DFT results

## single adatom of Mo on Cu(111) with one quarter of its top-layer sites taken by Cr
transition-state theory on PBEsol results
remark: not checked against measurements; the search for paths was incomplete; a saddle lies slightly off the traced path; a lower route may have been missed; functionals disagree on its spin; the added element's arrangement is assumed; the prefactor is assumed, and may be tenfold off
adatom-surface atom exchange rate per path at 25 °C: 3.5e-12 s⁻¹
adatom-surface atom exchange rate per path at 100 °C: 2.1e-07 s⁻¹
adatom-surface atom exchange rate per path at 250 °C: 0.060 s⁻¹
adatom-surface atom exchange rate per path at 400 °C: 63 s⁻¹

## hexagonal lanthanum sesquioxide, carbon replacing oxygen (CO), overall spin moment 1 μB when the defect charge is +3, 2 μB when it is +2, metastable arrangement when it is +2
DD-r2SCAN + one-dimensional multiphonon theory with HSE06 coupling results
remark: one charge is never the lowest (negative U); from an extrapolated curve; near or past the s-wave limit, so it only shows fast capture; such values missed their lab check badly, and real capture can be far faster
direct NMP electron capture cross section, 300 K, charge state +3: 9.1e-14 cm²

## reactant complex of the gas-phase protolysis WOCl4 + CH3C(O)OH → WO(CH3C(O)O)Cl3 + HCl, S = 0
PW6B95-D3(BJ)//ωB97X-D3(BJ) results
remark: not checked against measurements
enthalpy relative to the separated reactants at 298 K: -74.8 kJ/mol

## TaN(100) (cubic, clean, distorted), C atom (bonded to H and 2 C, and to Ta of the surface; C-C 1.45 to 1.46 Å, C-surface Ta 2.36 Å; one of 2 alike) of intact adsorbed CoCp2, adsorbed at an areal density of 0.65/nm²
r2SCAN on r2SCAN+rVV10 geometries results
remark: the thin slab distorts; the surface is metastable, as it has a lower form; partly dissociated, with a bond stretched by over 18%
ground-state Bader charge of C: -0.22 e
final-state Bader charge of C, including the core-hole charge: -1.24 e
Bader electrons gained by the adsorbate upon core-hole creation (overestimates the charge transfer): 0.74
peak-to-peak variation of the initial-state carbon 1s shift among like atoms: 0.09 eV